Simulation summary

We ran HSE06 on Ru_Rh in MnRhP in P31m, trigonal (1 in 9) and found that its mean density of states in a window of roughly ±0.4 eV centred on EF is 0.346 states/eV per atom, its near-EF spin polarization is -16.66 %, its total spin moment ms of the cell is 31.64 Bohr magnetons and its largest local magnetic moment (spin contribution) is 3.975 Bohr magnetons.

When As_Te in Cd₄MnSe₄Te in I-4, tetragonal (1 in 4) is calculated with HSE06, the calculated largest Eg near the Fermi energy is 1.141 eV, the total spin moment ms of the cell is 19 Bohr magnetons and the largest local magnetic moment (spin contribution) is 4.453 Bohr magnetons.

When In₆CN₂ in P-1, triclinic is calculated with OFR2, the mean density of states in a window of roughly ±0.4 eV centred on EF is 0.232 states/eV per atom.

When In₂HfO₅(001) surface in Cmcm, orthorhombic (5.4 Å film) is calculated with r2SCAN+D3(BJ), the E_surf is 1.45 J/m2.

We ran r²SCAN on Cu₄AlInS₆ in Cm, monoclinic and found that its formation energy from the elements is -0.65 eV atom⁻¹.

When Sc₇TiMo₂Al₆ in C2, monoclinic is calculated with r²SCAN (remark: doubtful: the average over energy may be far from the value at the Fermi level itself, and can even change the other way), the mean density of states in a window of roughly ±0.4 eV centred on EF is 0.446 states/eV per atom.

When neutral V_S (next to 2 Cu and 2 Zr) in a sheet of Cu₂ZrS₃ (36-atom cell) is calculated with HSE06 (remark: doubtful), the E_vac − E_CBM is 4.44 eV.

We ran PET-OMAD-S (machine-learned potential) on a neutral As vacancy (site 1 of 3) in InGaAsSb in Pmm2 (24-atom cell, from the pure elements) and found that its formation energy E_f is 1.98 eV.